Formula & Symmetry & Case & Method & net magnetic moment of the vacancy supercell relative to the pristine supercell [μ_B] \\
\hline
BaMg5Sb4 & P-3m1 & neutral Mg vacancy & r2SCAN+rVV10 & 0.00 \\
N4 Ti1 V3 & Pm-3m & neutral nitrogen vacancy & r²SCAN & 0.00 \\
antiperovskite Co3InN & - & neutral nitrogen vacancy & r²SCAN & -0.78 \\
Ba2 Bi1 Fe1 S5 & Pnma & neutral bismuth vacancy & r2SCAN+rVV10 & 1 \\